Calculated properties

Formula	System	Theory	Remark	Result
amorphous Ta₂O₅ surface bearing 4.7 OH groups per nm²	reaction Ru(tmm)(CO)3 → Ru(tmm)(CO)2* + CO (Ru(tmm)(CO)3 = tricarbonyl(trimethylenemethane)ruthenium) at a full inhibitor layer of bis(dimethylamino)dimethylsilane (bound by SiMe2(NMe2)2 + H* → SiC4H12N* + C2H7N; 3.1 per nm²), less one molecule per cell,, 1.27 nm² of surface per supercell	rev-vdW-DF2//r2SCAN+rVV10	not checked against measurements; one patch of a glass that a learned potential made; other bonds change too; the slab has a lower form	apparent barrier (transition state vs. separated reactants) 1.46 eV; activation barrier relative to the adsorbed state 1.87 eV; E_TS(inhibited) − E_TS(uninhibited), each at its best site 0.57 eV; energy of the adsorbed products relative to the separated reactants 1.16 eV; ΔE_rxn (separated reactants → separated products) 1.26 eV
amorphous SiO₂ surface bearing 4.1 OH groups per nm²	reaction O-H* + Hf(NEtMe)4 → O-Hf(NEtMe)3* + HNEtMe (Hf(NEtMe)4 = tetrakis(ethylmethylamido)hafnium) at a full inhibitor layer of butylphosphonic acid (bound by BuPO3H2 + OH* → PC4H10O3* + H2O; 3.4 per nm²), less one molecule per cell,, 1.45 nm² of surface per supercell	optB88-vdW//r2SCAN+rVV10	not checked against measurements; an unconfirmed saddle; one patch of a glass that a learned potential made; the slab has a lower form	apparent barrier (transition state vs. separated reactants) -1.29 eV; activation barrier relative to the adsorbed state 0.82 eV
bare Co(0001)	reaction [C6H17N2Si]* + Ru(EtCp)2 → EtCp* + [C6H17N2Si]Ru(EtCp)* (Ru(EtCp)2 = bis(ethylcyclopentadienyl)ruthenium) at a full inhibitor layer of bis(dimethylamino)dimethylsilane (bound by SiMe2(NMe2)2 → SiC6H17N2* + ½ H2; 0.7 per nm²), 1.47 nm² cell	rev-vdW-DF2//r2SCAN+rVV10	not checked against measurements; from a constrained structure, not a true saddle	apparent barrier (transition state vs. separated reactants) 1.41 eV; activation barrier relative to the adsorbed state 1.97 eV
OH-covered Cu₂O(100) (5.6 bridging OH per nm²), a model for native Cu oxide	reaction [C6H6N]* + MoCl5 → Cl* + [C6H6N]MoCl4 at a full inhibitor layer of aniline (bound by aniline + OH* → C6H6N* + H2O; 4.2 per nm²), 1.43 nm² of surface per supercell	HSE06-D3(BJ)//r2SCAN+rVV10	not checked against measurements; a surface atom is drawn up, over an unknown barrier; from a constrained structure, not a true saddle; its electronic state is in doubt	apparent barrier (transition state vs. separated reactants) 1.45 eV
clean tungsten (110) surface	reaction [C5H14NSi]* + HfCp2Me2 → Me* + [C5H14NSi]Hf(C5H5)2Me* (HfCp2Me2 = bis(cyclopentadienyl)dimethylhafnium) at a full inhibitor layer of (dimethylamino)trimethylsilane (bound by SiMe3(NMe2) → SiC5H14N* + ½ H2; 2.0 per nm²), 1.48 nm² of surface per supercell	r2SCAN+rVV10	not checked against measurements; from a constrained structure, not a true saddle	apparent barrier (transition state vs. separated reactants) 1.34 eV; activation barrier relative to the adsorbed state 1.99 eV
clean (001) surface of C54-type TiSi₂	reaction MoCl5 → MoCl4* + Cl* at a full inhibitor layer of butanal (bound by butanal → C4H7O* + H*; 3.8 per nm²), less one molecule per cell,, 1.57 nm² of surface per supercell	optB88-vdW//r2SCAN+rVV10	not checked against measurements; an unconfirmed saddle; other bonds change too; the inhibitors move aside, over an unknown barrier; the slab has a lower form	apparent barrier (transition state vs. separated reactants) -3.20 eV; E_TS(inhibited) − E_TS(uninhibited), each at its best site 3.60 eV
clean ruthenium (0001) surface	reaction HfCp(NMe2)3 → Hf(C5H5)(NMe2)2* + NMe2* (HfCp(NMe2)3 = (cyclopentadienyl)tris(dimethylamido)hafnium) at a full inhibitor layer of methanesulfonic acid (bound by MeSO3H → CH3SO3* + ½ H2; 5.7 per nm²), less one molecule per cell,, 1.57 nm² of surface per supercell	rev-vdW-DF2//r2SCAN+rVV10	not checked against measurements; a structure isn't fully relaxed; from a constrained structure, not a true saddle; the inhibitors move aside, over an unknown barrier	apparent barrier (transition state vs. separated reactants) 3.62 eV; activation barrier relative to the adsorbed state 4.19 eV; E_TS(inhibited) − E_TS(uninhibited), each at its best site 5.39 eV
amorphous HfO₂ surface bearing 6.7 OH groups per nm²	reaction [C4H9S]* + Hf(OtBu)4 → OtBu* + [C4H9S]Hf(OtBu)3 (Hf(OtBu)4 = tetrakis(tert-butoxo)hafnium) at a full inhibitor layer of butanethiol (bound by BuSH + OH* → C4H9S* + H2O; 3.3 per nm²), 1.19 nm² of surface per supercell	r2SCAN+rVV10	not checked against measurements; from a constrained structure, not a true saddle; one patch of a glass that a learned potential made	apparent barrier (transition state vs. separated reactants) 0.80 eV
a-SiOₓ (x = 1.5, Si₄₄O₆₆ model)	reaction Si-O + HF → Si-F + H-O of one molecule with one Si-O bond, single 1.65 Å Si-O bond singled out for a low TS, attacked Si center bearing 3 O and 1 Si, outgoing O attached to 2 Si with its other bond 136° from the one that breaks	rev-vdW-DF2 on r2SCAN+rVV10 geometries	barely checked against measurements; the glass is a bond-switching model; probably about 0.2 eV too low, to judge by coupled cluster on molecules; the highest of 2 saddles	E_TS (vs. free gas + empty glass) 0.39 eV; reaction barrier measured from the molecule's most stable state beside the bond 0.73 eV
clean molybdenum (110) surface	reaction MoCl5 → MoCl4* + Cl* at a full inhibitor layer of diethyl disulfide (bound by Et2S2 → 2 C2H5S*; 2.6 per nm²), less one molecule per cell,, 1.54 nm² of surface per supercell	r2SCAN+rVV10	not checked against measurements; an unconfirmed saddle; the inhibitors move aside, over an unknown barrier	apparent barrier (transition state vs. separated reactants) -6.67 eV; activation barrier relative to the adsorbed state 0.08 eV
hydroxylated monoclinic ZrO₂(1̄11) facet bearing 4.5 bridging OH groups per square nanometer	reaction O-[C4H12NSi]* + MoO2Cl2 → O-MoOCl2(O[C4H12NSi])* at a full inhibitor layer of bis(dimethylamino)dimethylsilane (bound by SiMe2(NMe2)2 + H* → SiC4H12N* + C2H7N; 2.3 per nm²), 1.33 nm² of surface per supercell	optB88-vdW//r2SCAN+rVV10	not checked against measurements; the reference layer relaxed to a lower form; the top may be a constrained point on the way into the layer	apparent barrier (transition state vs. separated reactants) 1.53 eV
clean copper (111) surface	reaction RuO4 → RuO3* + O* at a full inhibitor layer of 1,3-dimethylimidazol-2-ylidene (bound by IMe → C5H7N2* + ½ H2; 3.4 per nm²), 1.48 nm² of surface per supercell	r2SCAN+rVV10	not checked against measurements; the inhibitors move aside, over an unknown barrier	apparent barrier (transition state vs. separated reactants) -2.55 eV; activation barrier relative to the adsorbed state 0.87 eV; E_TS(inhibited) − E_TS(uninhibited), each at its best site 0.26 eV; energy of the adsorbed products relative to the separated reactants -3.23 eV